First-principles data

Formula; Space group; System; Method; Remark; Result
monoclinic iron(III) arsenate; -; cobalt substituting for iron, 1-in-8 replacement; DFT (PBEsol); not the ground state; "net magnetic moment of the simulation cell (spin only) 39 μB; max. atomic spin moment ms 3.788 μB"
xenotime-type scandium orthoarsenate; -; (110)-oriented surface, 4.8 Å thick film; SCAN; -; EA 4.33 eV
Mg4Pt2GaSi; P-6m2; neutral Ga-on-Mg antisite (next to 3 Ga, 4 Mg and 4 Pt), 32-atom cell; hybrid DFT (HSE06); -; electronic density of states near the Fermi level (within about 0.4 eV) 0.164 states/eV per atom
Ga4AlAs4Sb; R3m; -; optPBE-vdW; doubtful: it includes the strain energy of another functional's geometry; formation energy from the elements -0.31 eV per atom
τ-manganese aluminum; P4/mmm; lutetium substituting for manganese, 1-in-16 replacement; DFT (r2SCAN); -; "length of lattice vector a 2.748 Å; length of lattice vector c 3.721 Å; average nearest-neighbor distance at the 12-coordinate dopant site 2.823 Å; relative variation of the volume per atom 4.805 %"
cobalt monoboride (CoB); I41/amd; (110)-oriented surface, 4.1 Å thick film; r2SCAN+rVV10; -; electronic density of states near the Fermi level (within about 0.2 eV) 0.558 states/eV per atom
Cu3Au-type TaIr3; -; -; DFT (PBEsol); -; formation energy from the elements -0.69 eV per atom
AuCu14Al; Amm2; neutral Au-on-Cu antisite (site 2 of 7), 48-atom cell; AM05; -; electronic density of states near the Fermi level (within about 0.4 eV) 0.301 states/eV per atom
GaAl2PSb2; P1; neutral aluminum vacancy (site 4 of 4), supercell size: 24 atoms; DFT (PBEsol); -; calculated energy gap between occupied and unoccupied states 0.000 eV
Zr2ZnAl; I4/mmm; (100) surface, 4.3 Å film; PET-OMat-S (machine-learned potential); -; surface energy 1.42 J m⁻²
SrMg2Sn2; Cmme; Pb substituting for Sn (4-fold site), 1 in 12; optB88-vdW; -; electronic density of states near the Fermi level (within about 0.4 eV) 0.193 states/eV per atom
MgZn2-type ScTc2; -; (10-10)-oriented surface, 13.5 Å thick film; r2SCAN+SOC; doubtful: it includes the strain energy of another functional's geometry; surface energy 2.27 J m⁻²
AgLiCdSiSe4; I-4; -; hybrid DFT (HSE06); -; calculated band gap 2.13 eV
Mg6Pd5Sn; Immm; (010)-oriented surface, 10.0 Å thick film; DFT (r2SCAN); -; electronic density of states near the Fermi level (within about 0.2 eV) 0.338 states/eV per atom
Rb2ZrBr6; Fm-3m; (111) surface, 12.3 Å film; HISS; -; calculated minimum direct energy gap 4.575 eV
Ba3PtO4; I4/mmm; iron substituting for platinum, 1-in-4 replacement; hybrid DFT (HSE06); doubtful; calculated maximum gap around the Fermi energy 1.874 eV
Zn4P6N12S; I-43m; tin substituting for phosphorus, 1-in-12 replacement; optB88-vdW; -; "net magnetic moment of the simulation cell (spin only) 1 μB; max. atomic spin moment ms 0.088 μB"
CoNiGe; -; (10-10) surface slab, film thickness ~11 Å, plane indexed on the ordered lattice; DFT (PBEsol); doubtful; work function 4.97 eV
Au4Ag2CdSn2; Cm; -; BEEF-vdW; doubtful: the cell and its end members may not have kept one structure; formation energy referenced to the C2/m phases of Au4Ag2Cd3 and Au4Ag2Sn3 3.585 meV/atom
Hf3Ti2In3; P63/mcm; (10-10)-oriented surface, 14.2 Å thick film; DFT (r2SCAN); -; work function 4.61 eV
TaCu5; P4/mmm; -; MACE-MPA-0 (machine-learned potential); doubtful: it relaxed to a cell whose proportions differ from the given one's by over 8%; cell volume per atom 13.0 Å^3/atom
Ag3Cu3P2S8; P1; cobalt substituting for copper (site 2 of 3), 1-in-6 replacement; DFT (r2SCAN); -; "length of lattice vector a 6.234 Å; length of lattice vector b 6.343 Å; length of lattice vector c 7.750 Å; average nearest-neighbor distance at the 4-coordinate dopant site 2.292 Å; relative variation of the volume per atom -0.231 %"
Sr5Ge2Sb; Fmmm; -; r2SCAN+SOC; -; electronic density of states near the Fermi level (within about 0.4 eV) 0.286 states/eV per atom
ZrNi8Zn3; P3m1; -; r2SCAN+rVV10; -; electronic density of states near the Fermi level (within about 0.4 eV) 0.943 states/eV per atom